Simulation summary

crystal	symmetry	system	theory	remark	result
a-InGaZnO (In:Ga:Zn = 5:1:3)	-	In atom (bonded to 5 O at 2.07 to 2.21 Å), melt-quench model no. 4, without defects	LAK on r2SCAN geometries	such values missed their lab check, which had only other elements; a learned potential made the glass	C_Q(¹¹⁵In) 159 MHz
IGZO	P2/m	nearest-neighbor Al(Zn)–V(O) pair, cation-ordered structure, O site coordinated by 3 In + 1 Zn, average distance 2.12 Å, total magnetic moment 1 μB for q = +2 and 0 μB for q = +1, metastable configuration for q = +1	r²SCAN	one charge is never the lowest (negative U); the pair isn't bound at some charges	configuration coordinate displacement ΔQ for the +2/+1 transition 3.40 amu^½ Å; max. atomic displacement, +2/+1 0.18 angstrom
gas-phase dissociation SiEtCl2⁻ → SiEtCl + Cl⁻	-	-	ωB97M-V//ωB97X-D3(BJ)	not checked against measurements	energy change on dissociation at 0 K 1.99 eV
individual W adatom on the TiN(111) slab whose next-layer N sites are saturated with adsorbed NH	-	no reaction with the surface	GGA-PBEsol	the same calculation in r2SCAN+rVV10 missed its lab check; rests on an intact structure that is metastable against reacting with the surface; an idealized termination	energy released on adsorbing a free atom from vacuum (positive if exothermic) 5.48 eV
the reaction CH3CCH* → CH3CC* + H* on Si-terminated Mo3Si(110)	-	-	optB88-vdW//rev-vdW-DF2	the same calculation in rev-vdW-DF2 missed its lab check	activation barrier relative to the adsorbed reactant 1.07 eV; transition-state energy referenced to the vapour-phase reactant -1.06 eV
slab model of the tetragonal ZrO2 (112) surface (P42/nmc, free-standing, 8 cation layers)	-	Miller indices refer to a 3.6 × 3.6 × 5.2 Å cell, 1 O per 37 Å² cell on each surface replaced by 2 Cl each	PBEsol on r2SCAN+rVV10 geometries	not checked against measurements	ΔE_bulk of the parent phase relative to the m-phase (P21/c) 78.7 meV per cation
near-interface As dangling bond back-bonded to one Al, one Ga and one In in Al2O3/As-terminated In0.5Ga0.5As(001)	-	1.0 Å into the In0.5Ga0.5As from interface 2, the lower As-terminated (001) face of In0.5Ga0.5As against Al2O3, total charge 0, reaction: As-H + HF → As-F + H2	RPBE	one path at one site in one model; an end point may not be fully relaxed; the path dips below its start; not checked against measurements	reaction energy, ΔE 0.71 eV
amorphous In-Ga-Zn oxide (In:Ga:Zn = 1:1:4)	-	O atom (neighbours Ga at 1.82 Å (which has 4 O), Zn at 1.96 Å (3 O), In at 2.15 Å (5 O); 2.82 Å from the defect) at interstitial H (charge 0; as H on metal; nearest metals Zn at 1.7 Å, Zn at 1.7 Å, Zn at 3.3 Å, Ga at 3.4 Å and In at 3.5 Å)	HSE06 on r2SCAN geometries	a learned potential made the glass; the structure isn't a minimum in HSE06; this form is never the stable one in HSE06	¹⁷O Fermi contact term -6.8 MHz; ¹⁷O hyperfine coupling Axx (smallest-magnitude principal value) 5.1 MHz; ¹⁷O HFC tensor principal value of intermediate magnitude 5.3 MHz; ¹⁷O hyperfine tensor eigenvalue of greatest magnitude -30.7 MHz
gaseous BCl2(thf)	-	name: dichloro(tetrahydrofuran)boron	ωB97M-V//ωB97X-D3(BJ)	not checked against measurements	AIE 4.71 eV
wurtzite AlN with Sc on 25% of the cation sites, with the dopants filling adjacent basal planes in turn	-	stress-free, Al36Sc12N48 cell	GGA-PBEsol	-	a-axis length 3.199 angstrom; cell parameter c 5.119 angstrom
monoclinic (P21/c) Hf0.5Zr0.5O2 with Ce on 9.38% of the cation sites	-	stress-free, one quasi-random Zr15Hf14Ce3O64 cell	HSE06 on r2SCAN+rVV10 geometries	not checked against measurements	highest occupied level relative to that of the polar Pca2_1 phase, aligned at the anions -0.01 eV; conduction band edge relative to that of the polar Pca21 phase, with levels aligned at the anions 0.10 eV
gas-phase dissociative electron attachment e⁻ + MoO2EtCl → MoO2Et + Cl⁻	-	-	PBE0-D3(BJ)//ωB97X-D3(BJ)	not checked against measurements	thermochemical onset at 0 K 0.75 eV
atomic H adsorbed on bare Ni(111)	-	coverage 1.20 per nm²	RPBE	-	d_min(H_ads-Ni_surf) 1.72 angstrom
gas-phase electron-impact dissociative ionization e + SO2F → SO2⁺ + F + 2e	-	-	CCSD(T)//ωB97X-D3(BJ)	not checked against measurements	thermochemical onset at 0 K 14.01 eV
clean Ag(100) surface after uptake of 12.0 Br atoms/nm²	-	simulation cell with a 1.33 nm² cross-section parallel to the surface	r2SCAN+rVV10	a rebuilt layer, which a real surface needn't reach	total number of ruptured back bonds in the cell 57
N on O's site in amorphous In-Ga-Zn oxide (In:Ga:Zn = 3:1:2)	-	at an O site originally bonded to Ga at 1.95 Å, In at 2.08 Å, In at 2.19 Å, In at 2.27 Å	HSE06 (relaxed in HSE06)	a learned potential made the glass; not checked against measurements, and a related check on crystals missed; one site in one model	Ec − ε(0/+1) 0.17 eV; Ec − ε(-1/0) 1.08 eV; ε(-1/+1) − Ev 1.57 eV; ε(0/+1) − Ev 2.02 eV; ε(-1/0) − Ev 1.11 eV